Simulation summary

We ran HSE06 + spin-orbit coupling on holes in LaMg3Bi3 [R-3] and found that its maximum power factor per unit relaxation time (PF/τ) at room temperature is 4.4 ×10¹⁰ W/(m K² s), its maximum power factor per unit relaxation time (PF/τ) at 600 K is 11 ×10¹⁰ W/(m K² s) and its maximum power factor per unit relaxation time (PF/τ) at 900 K is 20 ×10¹⁰ W/(m K² s).